Calculated properties

ωB97X-D3(BJ) run on gaseous YEt2(OH)⁺, doublet, rearranged, cation of: diethyl(hydroxo)yttrium finished: minimum internuclear distance r_min(Y–C) = 2.255 Å, interatomic distance d(Y-O) = 1.959 Å